First-principles data

[SevenNet-l3i5+D3(BJ) (machine-learned potential)] BiSbSeTe2 in R3m (remark: without LO-TO splitting): ω_max(Γ) = 167 1/cm
[PBEsol] Na2TaNbO6 in R3: V/N = 11.9 A^3/atom
[PBEsol] Ga2Al3P2As3 in Imm2, (100) surface, 6.0-Å-thick slab: calculated direct gap Eg,dir = 0.615 eV
[PBE] vacancy-ordered double perovskite Cs2PbCl6 in Fm-3m, (111) surface, 12.5 Å film: electron affinity = 5.43 eV
[PBE+D3(BJ)] HgBrI in P-4m2, Ag_Hg defect (next to 4 Br), 1 of 8 replaced: lattice parameter along the a axis = 4.288 angstrom, c lattice constant = 11.67 angstrom, mean dopant–neighbour distance over the 4 closest atoms = 2.654 angstrom, relative change in volume per atom = -2.324 %
[r²SCAN] α-strontium disilicide, (001) surface, 8.1-Å-thick slab: surface formation energy = 0.93 J m-2
[r²SCAN+D3(BJ)] TiOCl in Pmmn: enthalpy of formation = -2.60 eV atom⁻¹ [measured: formation enthalpy -184.2 kcal/mol, or -2.663 eV/atom (298 K)]
[PBEsol+D3(BJ)] Ca2TeSe in P4/mmm: highest Gamma-point phonon wavenumber of the calculated cell = 238.1 1/cm, ΔE_mix vs. Fm-3m CaSe and Fm-3m CaTe = 49.01 meV per atom
[r²SCAN+SOC] Hf2NbMo3N6 in P-62m (remark: doubtful: it includes the strain energy of another functional's geometry): enthalpy of formation = -0.98 eV atom⁻¹
[PBE+D3(BJ)] Bi2Sb6SeS5Te6 in Pm: average distance from Se to its 3 nearest neighbors = 2.857 angstrom, average distance from S to its 3 nearest neighbors = 2.784 angstrom
[PBEsol] WGeSi in I4mm, Sb_Ge defect, 1 of 9 replaced: electronic DOS in a window of about ±0.4 eV centered on the Fermi energy = 0.208 states/eV per atom
[PBE] wurtzite AlN in P63mc, neutral Al vacancy, under -1.5% of biaxial strain in the (0001) plane, 36-atom cell, N-rich: formation energy = 6.35 eV
[PET-MAD-S 1.6 (machine-learned potential)] rutile titanium(IV) oxide, (101) surface, 7.5-Å-thick slab: surface formation energy = 1.39 J m-2 [measured: TiO2 (rutile, P42/mnm): mean surface energy 2.2 J/m² (calorimetry)]
[PBEsol] BaCuGaP2 in I-4m2, neutral Ga_Cu defect, 25-site supercell, all Δμ = 0 relative to the elemental phases: formation energy = 0.84 eV
[PBEsol] MgZn2O3 in P3m1, Ag_Zn defect (site 4 of 4), 1 of 12 replaced: lattice parameter along the a axis = 3.266 angstrom, c lattice constant = 15.63 angstrom, mean dopant–neighbour distance over the 4 closest atoms = 2.214 angstrom, relative change in volume per atom = 1.488 %
[AM05] W3Mo2Si10 in Fmmm: calculated bandgap energy = 0.00 eV